Calculated properties

With HSE06, we obtain for wurtzite AlN with Mg on 4.17% of the cation sites and Sn on 4.17% of the cation sites (stress-free, one quasi-random Al44Mg2Sn2N48 cell) a static permittivity perpendicular to c (at fixed strain) of 7.89 and a static permittivity along c (at fixed strain) of 9.38.
With r2SCAN, we obtain for AlN in the wurtzite structure with 2.08% C and 2.08% O anion substitution (no external stress, supercell composition Al48CN46O) a static permittivity perpendicular to c (at fixed strain) of 7.77 and a static permittivity along c (at fixed strain) of 9.63.